First-principles data

DFT (PBEsol) predicts that Sc4GaC2Bi [#187] (remark: without LO-TO splitting) has a highest Γ-point phonon frequency of 539 1/cm.
MACE-MPA-0 (machine-learned potential) predicts that Cu2HgGeS2Te2 [#42] (remark: without LO-TO splitting) has a highest Γ-point phonon frequency of 274 1/cm.
DFT (PBEsol) gives Hf4InGaN2 [#187] (remark: without LO-TO splitting) a highest Γ-point phonon frequency of 545 1/cm.
DFT (PBEsol) predicts that NbMo2 [#164] (remark: without LO-TO splitting) has a highest Γ-point phonon frequency of 258 1/cm.
DFT (PBEsol) gives Sc2Pt2Ga [#71] (remark: without LO-TO splitting) a highest Γ-point phonon frequency of 251 1/cm.
DFT (PBEsol) predicts that BaCuO4 [P-1] (remark: without LO-TO splitting) has a highest Γ-point phonon frequency of 1191 1/cm.
DFT (PBEsol) predicts that Sc4TiN5 [#139] (remark: without LO-TO splitting) has a highest Γ-point phonon frequency of 631 1/cm.
EAM (force field) gives Ta2Mo [P4/nmm] (remark: without LO-TO splitting) a highest Γ-point phonon frequency of 194 1/cm.
MACE-MPA-0 (machine-learned potential) predicts that LiRuO3 [#167] (remark: without LO-TO splitting) has a highest Γ-point phonon frequency of 670 1/cm.
DFT (PBEsol) gives LaScRhSi2 [#119] (remark: without LO-TO splitting) a highest Γ-point phonon frequency of 386 1/cm.
PET-MAD-S 1.6 (machine-learned potential) predicts that LaIrGe [#198] (remark: without LO-TO splitting) has a highest Γ-point phonon frequency of 252 1/cm.
DFT (PBEsol) gives RuIrCo4 [#38] (remark: without LO-TO splitting) a highest Γ-point phonon frequency of 288 1/cm.